DFT results

Q: What does r²SCAN give for RuCu2Br6 (R-3, rhombohedral)?
A: The magnetic moment per atom is 0.22 μ_B/atom.